DFT results

We ran PBEsol+D3 on SrCd2P2 in C2/m, no. 12 and found that its volume is 22.6 Å³ per atom.
We ran PBE+D3(BJ) on HfNbS4 in P2/m and found that its lattice constant a is 5.727 Å, its lattice constant b is 3.441 Å, its lattice constant c is 5.994 Å, its density is 5.618 g/cm³, its mean distance to the nearest neighbour is 2.484 Å and its β of the conventional cell is 90.24 °.
We ran PET-OMAD-S (machine-learned potential) on W3Mo2 in C2/m and found that its volume is 15.6 Å³ per atom.
When a Sb-on-Sn substitution in romarchite (tin(II) oxide) (doped with 25% antimony and biaxially strained by +0.5% in the (001) plane) is calculated with PBE+D3(BJ), the density of states within about 0.4 eV of the Fermi level is 0.215 states/eV per atom.
We ran DFT (PBEsol) on Sc2AlN3(001) surface in Immm, no. 71 (18.3-Å-thick slab) and found that its electron affinity is 2.80 eV.
We ran DFT (PBEsol) on an Ir-on-Rh substitution in B2 YRh (6.25% Ir substitution) (remark: doubtful: the k-mesh, or the interpolation on it, may be too coarse) and found that its density of states within about 0.4 eV of the Fermi level is 0.448 states/eV per atom.
We ran DFT (PBEsol) on a neutral Al self-interstitial in NiAs-type aluminium arsenide (periodic cell with 72 atoms) and found that its density of states within about 0.4 eV of the Fermi level is 0.168 states/eV per atom.
We ran DFT-LDA on the (110) surface of MgTaN2 in P4/mmm (10.9 Å film) (remark: doubtful: it includes the strain energy of another functional's geometry) and found that its surface energy is 1.55 J/m².